formula & space group & theory & result \\
\hline
tetragonal CrPd$_{15}$Zn$_4$ & P4/mmm & r2SCAN & ⟨q$_{Bader}$⟩(Cr) 1.04 e; ⟨q$_{Bader}$⟩(Pd) -0.22 e; ⟨q$_{Bader}$⟩(Zn) 0.58 e \\
tetragonal Zr$_3$Rh$_2$Au & P4/mmm & r2SCAN & density of states at the Fermi level with spin-orbit coupling 0.88 per eV per atom \\
trigonal NiMnAsO$_6$ & P$\bar{3}$1c & r2SCAN+U & spin polarization P at the Fermi energy -100 % \\
orthorhombic MgFeCrO$_4$ & Imma & r2SCAN+U & energy above the convex hull 21 meV atom⁻¹; calculated density 4.39 g/cc \\